{"compound": "L12 Fe3Ge", "method": "PBE", "net spin moment [μ_B/atom]": 1.6, "expt.": "saturation moment per atom 1.65 μB (cubic L1_2 (ε1), 0 K)"}